Calculated properties

| Formula | Symmetry | Case | Theory | Remark | Result | measured |
|---|---|---|---|---|---|---|
| PtGe | F-43m | - | GGA-PBE | - | density of electronic states g(E) within roughly 0.2 eV on either side of the Fermi level 0.439 states/eV per atom; mean Fermi velocity ⟨v_F⟩ 9.161 10⁵ m/s | - |
| orthorhombic Si4TaTi3 | Pmmm, orthorhombic | - | WC | - | density of electronic states g(E) within roughly 0.2 eV on either side of the Fermi level 0.580 states/eV per atom | - |
| tetragonal N2NbTi | P4/mmm, tetragonal | +2% (100) biaxial strain, out-of-plane dimension fixed | rev-vdW-DF2 | - | density of electronic states g(E) within roughly 0.2 eV on either side of the Fermi level 0.489 states/eV per atom; mean Fermi velocity ⟨v_F⟩ 7.417 10⁵ m/s; strain energy 17.06 meV per atom; avg. in-plane stress (+ = tension) 12.93 GPa | - |
| orthorhombic LaSn2 | Cmmm, orthorhombic | - | MS2 | - | density of electronic states g(E) within roughly 0.2 eV on either side of the Fermi level 0.496 states/eV per atom | - |
| L12 FePd3 | Pm-3m, cubic | - | GGA-PBE | - | density of electronic states g(E) within roughly 0.2 eV on either side of the Fermi level 0.915 states/eV per atom; mean Fermi velocity ⟨v_F⟩ 2.941 10⁵ m/s; spin polarization around the Fermi energy -50.33 %; largest atomic spin magnetic moment 3.293 Bohr magnetons | ordered moment 2.86 μB (Cu3Au type, for Fe) |
| orthorhombic Hf2Si4VW | Pmmm, orthorhombic | - | GGA-PBEsol | - | density of electronic states g(E) within roughly 0.2 eV on either side of the Fermi level 0.717 states/eV per atom | - |
| rhombohedral BInNSb | R3m, rhombohedral | ε_[11-20] = +1.5%, uniaxial | r²SCAN | - | density of electronic states g(E) within roughly 0.2 eV on either side of the Fermi level 0.111 states/eV per atom | - |
| orthorhombic GeNiPdSi | Pmn2_1, orthorhombic | +3% equibiaxial strain in (001) | GGA-PBE | - | density of electronic states g(E) within roughly 0.2 eV on either side of the Fermi level 0.286 states/eV per atom; strain energy 15.95 meV per atom; avg. in-plane stress (+ = tension) 5.415 GPa | - |
| SnPt2Se6 | P-3m1 | +1% biaxial strain in the (0001) plane | r2SCAN+D3(BJ) | - | density of electronic states g(E) within roughly 0.2 eV on either side of the Fermi level 0.102 states/eV per atom; strain energy 2.248 meV per atom; avg. in-plane stress (+ = tension) 1.561 GPa | - |
| rhombohedral AgCuPdSn | R3m, rhombohedral | pressurized to 3 GPa | PBEsol+D3(BJ) | - | density of electronic states g(E) within roughly 0.2 eV on either side of the Fermi level 0.332 states/eV per atom | - |
| rocksalt CTi | - | - | RPBE+SOC | - | density of electronic states g(E) within roughly 0.2 eV on either side of the Fermi level 0.149 states/eV per atom | - |
| cubic CoSe | Fm-3m, cubic | pressurized to 3 GPa | GGA-PBEsol | - | density of electronic states g(E) within roughly 0.2 eV on either side of the Fermi level 1.196 states/eV per atom; mean Fermi velocity ⟨v_F⟩ 4.167 10⁵ m/s; enthalpy with the P63/mmc phase taken as zero 268.3 meV per atom | - |
| alpha-Fe | - | - | r²SCAN | - | density of electronic states g(E) within roughly 0.2 eV on either side of the Fermi level 0.736 states/eV per atom; mean Fermi velocity ⟨v_F⟩ 4.527 10⁵ m/s; spin polarization around the Fermi energy -66.15 %; largest atomic spin magnetic moment 2.786 Bohr magnetons | ordered moment 2.18 μB (for Fe, spin moment, 3d plus 4s, neutron diffraction) |
| Ge2SbGaTe5 | P3m1 | - | SCAN | - | density of electronic states g(E) within roughly 0.2 eV on either side of the Fermi level 0.267 states/eV per atom | - |
| tetragonal RuSiSm | P4/nmm, tetragonal | +1.6% equibiaxial strain in (001) | GGA-PBEsol | - | density of electronic states g(E) within roughly 0.2 eV on either side of the Fermi level 3.666 states/eV per atom; spin polarization around the Fermi energy 91.97 %; largest atomic spin magnetic moment 5.496 Bohr magnetons; strain energy 5.897 meV per atom; avg. in-plane stress (+ = tension) 3.223 GPa | - |
| orthorhombic BaCuO2 | Cmcm, orthorhombic | - | PBEsol+D3(BJ) | - | density of electronic states g(E) within roughly 0.2 eV on either side of the Fermi level 0.181 states/eV per atom | - |
| tetragonal NbO3Sr | P4/mbm, tetragonal | ε_[001] = +1.6%, uniaxial | r²SCAN | - | density of electronic states g(E) within roughly 0.2 eV on either side of the Fermi level 0.253 states/eV per atom | - |
| tetragonal F4FeIn2 | I4/mmm, tetragonal | - | r2SCAN+rVV10 | - | density of electronic states g(E) within roughly 0.2 eV on either side of the Fermi level 0.549 states/eV per atom; spin polarization around the Fermi energy -93.47 %; largest atomic spin magnetic moment 3.472 Bohr magnetons | - |
| hcp Re | P6_3/mmc, hexagonal | - | LDA | - | density of electronic states g(E) within roughly 0.2 eV on either side of the Fermi level 0.838 states/eV per atom; mean Fermi velocity ⟨v_F⟩ 5.714 10⁵ m/s | - |
| cubic NbPtRu2 | Fm-3m, cubic | - | LDA | - | density of electronic states g(E) within roughly 0.2 eV on either side of the Fermi level 1.291 states/eV per atom; mean Fermi velocity ⟨v_F⟩ 3.340 10⁵ m/s | - |
| cubic InKSn | F-43m, cubic | - | LDA | doubtful | density of electronic states g(E) within roughly 0.2 eV on either side of the Fermi level 0.073 states/eV per atom | - |
| tetragonal Hg2STe | P4/mmm, tetragonal | - | r²SCAN | - | density of electronic states g(E) within roughly 0.2 eV on either side of the Fermi level 0.437 states/eV per atom; mean Fermi velocity ⟨v_F⟩ 6.546 10⁵ m/s | - |
| monoclinic Hf3Si4Zr | Pm, monoclinic | - | GGA-PBEsol | - | density of electronic states g(E) within roughly 0.2 eV on either side of the Fermi level 0.235 states/eV per atom | - |
| cubic Laves phase Pd2Sr | - | fixed SrRh2 cell | revPBE | - | density of electronic states g(E) within roughly 0.2 eV on either side of the Fermi level 0.442 states/eV per atom | - |